ScYN2 in P3m1, no. 156 by PET-MAD-S 1.6 (machine-learned potential) => ΔHf -2.1 eV per atom
Mo2S3Te in Imm2 by PET-MAD-S 1.6+D3(BJ) (machine-learned potential) => volume 20 A^3/atom